DFT results

r²SCAN gives Mo on the Al site at the Σ3 (112)[1-10] symmetric tilt grain boundary of CsCl-type RuAl (1.15 solute atoms per nm²) (remark: not checked against measurements) a segregation energy from the same sort of site in bulk RuAl (negative if bound) (most stable site) of -0.44 eV.